α-cristobalite SiO2(101) with 4.9 single silanols per nm², O atom (in Cl3MoO; bonded to Mo) of the adsorbed product of the step O-H* + MoOCl4 → O-MoOCl3* + HCl, coverage 0.61 per nm² / r²SCAN on r²SCAN+rVV10 geometries (remark: the product may have lower forms) / Bader effective charge of oxygen in the ground state: -0.65 e
bare α-Al2O3(0001), O atom (bonded to H and O, and to Al of the surface) of intact adsorbed H2O2, coverage 0.73 per nm² / r²SCAN on r²SCAN+rVV10 geometries / Bader effective charge of oxygen in the ground state: -0.79 e
aminated monoclinic HfO₂(001) slab with 3.8 NH₂ and 3.8 OH per nm², both in bridge sites, surface O atom (bonded to 4 Hf; 2.9 Å below the surface's top heavy atom; one of 8 alike) / r²SCAN on r²SCAN+rVV10 geometries (remark: the surface is metastable, as it has a lower form) / Bader effective charge of oxygen in the ground state: -1.34 e / final-state Bader charge of O, including the core-hole charge: -0.82 e / full span of initial-state O 1s XPS shifts within the set of like atoms (highest − lowest): 0.11 eV
monoclinic ZrO₂ (P2₁/c), C interstitial (Cᵢ), in the q = +2 charge state / r2SCAN meta-GGA / Bader charge of one O atom 2.7 Å from the defect center: -1.36 e / Bader charge of one O atom 2.9 Å from the defect center: -1.35 e / Bader charge of one Zr atom 2.9 Å from the defect center: 2.66 e / Bader charge of one Zr atom 3.0 Å from the defect center: 2.64 e / Bader charge of one O atom 3.1 Å from the defect center: -1.35 e / Bader charge of one O atom 3.2 Å from the defect center: -1.31 e